Crystal, Case, Functional, Remark, Result
In-Zn-O in the amorphous phase (In:Zn at. ratio 1:2), "24 In atoms, defect-free, melt-quenched sample 1", LAK on r2SCAN geometries, "such values missed their lab check, which had only other elements; a learned potential made the glass", overall mean magnitude of the ¹¹⁵In NMR quadrupolar coupling C_Q 203 MHz; average magnitude of C_Q(¹¹⁵In) for the 13 In atoms bonded to 5 O 208 MHz; average magnitude of C_Q(¹¹⁵In) for the 11 In atoms bonded to 6 O 197 MHz
amorphous In-Ga-Zn oxide (In:Ga:Zn = 2:2:1), defect-free, r2SCAN with semicore states, "such values missed their lab check, which had only other elements; a learned potential made the glass", "mean absolute C_Q(¹¹⁵In), avg. of 8 quenched samples 227 MHz; mean ¹¹⁵In NQCC magnitude (C_Q, lowest of 8 quenched configurations) 208 MHz; average magnitude of the ¹¹⁵In quadrupole coupling constant C_Q, highest of 8 melt-quenched structures 248 MHz; scatter (1σ) of the mean size of the quadrupole coupling C_Q of ¹¹⁵In (over 8 quenched samples) 13 MHz"
amorphous InGaZnO4 with a low mass density of 4.75 g cm⁻³, "24 In atoms, defect-free, melt-quenched sample 6", HSE06 on r2SCAN geometries, "such values missed their lab check, which had only other elements; a learned potential made the glass", overall mean magnitude of the ¹¹⁵In NMR quadrupolar coupling C_Q 232 MHz; average magnitude of C_Q(¹¹⁵In) for the 3 In atoms bonded to 4 O 228 MHz; average magnitude of C_Q(¹¹⁵In) for the 16 In atoms bonded to 5 O 226 MHz; average magnitude of C_Q(¹¹⁵In) for the 5 In atoms bonded to 6 O 254 MHz
In-Zn-O in the amorphous phase (In:Zn at. ratio 1:1), "36 In atoms, defect-free, melt-quenched sample 1", HSE06 on r2SCAN geometries, "such values missed their lab check, which had only other elements; a learned potential made the glass", overall mean magnitude of the ¹¹⁵In NMR quadrupolar coupling C_Q 216 MHz; average magnitude of C_Q(¹¹⁵In) for the 16 In atoms bonded to 5 O 244 MHz; average magnitude of C_Q(¹¹⁵In) for the 18 In atoms bonded to 6 O 170 MHz
a-InGaZnO (In:Ga:Zn = 4:2:3), "32 In atoms, defect-free, melt-quenched sample 2", HSE06 on r2SCAN geometries, "such values missed their lab check, which had only other elements; a learned potential made the glass", overall mean magnitude of the ¹¹⁵In NMR quadrupolar coupling C_Q 215 MHz; average magnitude of C_Q(¹¹⁵In) for the 14 In atoms bonded to 5 O 214 MHz; average magnitude of C_Q(¹¹⁵In) for the 16 In atoms bonded to 6 O 202 MHz
amorphous In-Ga-Zn oxide (In:Ga:Zn = 1:2:1), "18 In atoms, defect-free, quenched sample 3", r2SCAN with semicore states, "such values missed their lab check, which had only other elements; a learned potential made the glass", overall mean magnitude of the ¹¹⁵In NMR quadrupolar coupling C_Q 240 MHz; average magnitude of C_Q(¹¹⁵In) for the 7 In atoms bonded to 5 O 241 MHz; average magnitude of C_Q(¹¹⁵In) for the 11 In atoms bonded to 6 O 240 MHz
a-InGaZnO (In:Ga:Zn = 2:1:2), "28 In atoms, defect-free, melt-quenched sample 2", HSE06 on r2SCAN geometries, "such values missed their lab check, which had only other elements; a learned potential made the glass", overall mean magnitude of the ¹¹⁵In NMR quadrupolar coupling C_Q 215 MHz; average magnitude of C_Q(¹¹⁵In) for the 9 In atoms bonded to 5 O 203 MHz; average magnitude of C_Q(¹¹⁵In) for the 17 In atoms bonded to 6 O 212 MHz
a-InGaZnO (In:Ga:Zn = 5:1:3), "40 In atoms, defect-free, melt-quenched sample 4", r2SCAN with semicore states, "such values missed their lab check, which had only other elements; a learned potential made the glass", overall mean magnitude of the ¹¹⁵In NMR quadrupolar coupling C_Q 220 MHz; average magnitude of C_Q(¹¹⁵In) for the 18 In atoms bonded to 5 O 248 MHz; average magnitude of C_Q(¹¹⁵In) for the 22 In atoms bonded to 6 O 198 MHz
a-InGaZnO (In:Ga:Zn = 2:1:1), "36 In atoms, defect-free, melt-quenched sample 3", r²SCAN, "such values missed their lab check, which had only other elements; a learned potential made the glass", overall mean magnitude of the ¹¹⁵In NMR quadrupolar coupling C_Q 201 MHz; average magnitude of C_Q(¹¹⁵In) for the 15 In atoms bonded to 5 O 212 MHz; average magnitude of C_Q(¹¹⁵In) for the 20 In atoms bonded to 6 O 189 MHz
a-InGaZnO (In:Ga:Zn = 1:3:2), no defects, LAK on r2SCAN geometries, "such values missed their lab check, which had only other elements; a learned potential made the glass", "mean absolute C_Q(¹¹⁵In), avg. of 6 quenched samples 206 MHz; mean ¹¹⁵In NQCC magnitude (C_Q, lowest of 6 quenched configurations) 175 MHz; average magnitude of the ¹¹⁵In quadrupole coupling constant C_Q, highest of 6 melt-quenched structures 248 MHz; scatter (1σ) of the mean size of the quadrupole coupling C_Q of ¹¹⁵In (over 6 quenched samples) 25 MHz"
a-InGaZnO (In:Ga:Zn = 1:4:1), "12 In atoms, defect-free, melt-quenched sample 2", r²SCAN, "such values missed their lab check, which had only other elements; a learned potential made the glass", overall mean magnitude of the ¹¹⁵In NMR quadrupolar coupling C_Q 209 MHz; average magnitude of C_Q(¹¹⁵In) for the 7 In atoms bonded to 5 O 234 MHz; average magnitude of C_Q(¹¹⁵In) for the 4 In atoms bonded to 6 O 168 MHz
a-InGaZnO (In:Ga:Zn = 4:1:1), "48 In atoms, defect-free, melt-quenched sample 1", r²SCAN, "such values missed their lab check, which had only other elements; a learned potential made the glass", overall mean magnitude of the ¹¹⁵In NMR quadrupolar coupling C_Q 195 MHz; average magnitude of C_Q(¹¹⁵In) for the 3 In atoms bonded to 4 O 198 MHz; average magnitude of C_Q(¹¹⁵In) for the 24 In atoms bonded to 5 O 199 MHz; average magnitude of C_Q(¹¹⁵In) for the 21 In atoms bonded to 6 O 190 MHz
In2O3 in the amorphous phase, "72 In atoms, defect-free, melt-quenched sample 2", r2SCAN with semicore states, "such values missed their lab check, which had only other elements; a learned potential made the glass", overall mean magnitude of the ¹¹⁵In NMR quadrupolar coupling C_Q 216 MHz; average magnitude of C_Q(¹¹⁵In) for the 41 In atoms bonded to 5 O 227 MHz; average magnitude of C_Q(¹¹⁵In) for the 28 In atoms bonded to 6 O 200 MHz
a-InGaZnO (In:Ga:Zn = 3:1:1), "42 In atoms, defect-free, melt-quenched sample 3", LAK on r2SCAN geometries, "such values missed their lab check, which had only other elements; a learned potential made the glass", overall mean magnitude of the ¹¹⁵In NMR quadrupolar coupling C_Q 193 MHz; average magnitude of C_Q(¹¹⁵In) for the 18 In atoms bonded to 5 O 211 MHz; average magnitude of C_Q(¹¹⁵In) for the 23 In atoms bonded to 6 O 179 MHz
amorphous In-Ga oxide (In:Ga = 1:2), "24 In atoms, defect-free, quenched sample 2", LAK on r2SCAN geometries, "such values missed their lab check, which had only other elements; a learned potential made the glass", overall mean magnitude of the ¹¹⁵In NMR quadrupolar coupling C_Q 212 MHz; average magnitude of C_Q(¹¹⁵In) for the 14 In atoms bonded to 5 O 232 MHz; average magnitude of C_Q(¹¹⁵In) for the 10 In atoms bonded to 6 O 185 MHz